Simulation summary

With r2SCAN+rVV10, we obtain for amorphous Si69La21Al10 oxide (remark: a learned potential made the glass) an electronic dielectric constant of 2.69 and a static dielectric constant of 8.38.
With r2SCAN+rVV10, we obtain for Si0.429B0.571:H glass (37 at.% H, mass density 2.069 g cm⁻³) (remark: a learned potential made the glass) an electronic dielectric constant of 11.6 and a static dielectric constant of 16.2.
Calculations on B-Si-Y-O glass (cation ratio B:Si:Y = 61:23:16) with r2SCAN+rVV10 (remark: a learned potential made the glass) yield an electronic dielectric constant of 2.54 and a static dielectric constant of 5.69.
With r2SCAN+rVV10, we obtain for Zr-Zn-O glass (cation ratio Zr:Zn = 63:37) (remark: a learned potential made the glass) an electronic dielectric constant of 4.56 and a static dielectric constant of 21.5.
With r2SCAN+rVV10, we obtain for Si35Mg7.2O19.1N38.7 glass (remark: a learned potential made the glass) an electronic dielectric constant of 3.52 and a static dielectric constant of 8.07.
With r2SCAN+rVV10, we obtain for In-Zn-Ga-Al-O glass (cation ratio In:Zn:Ga:Al = 28:28:26:18) (remark: a learned potential made the glass) an electronic dielectric constant of 3.80 and a static dielectric constant of 13.0.
Calculations on amorphous Al57Bi43 oxide with r2SCAN+rVV10 (remark: a learned potential made the glass) yield an electronic dielectric constant of 4.00 and a static dielectric constant of 18.1.
With r2SCAN+rVV10, we obtain for ITO glass (Sn:In = 63:37) (remark: a learned potential made the glass) an electronic dielectric constant of 4.38 and a static dielectric constant of 16.5.